Simulation summary

NiBN2 (P-6m2), on the lattice of FeBN2; rev-vdW-DF2 (remark: doubtful); ⟨vF⟩ 3.530 10⁵ m/s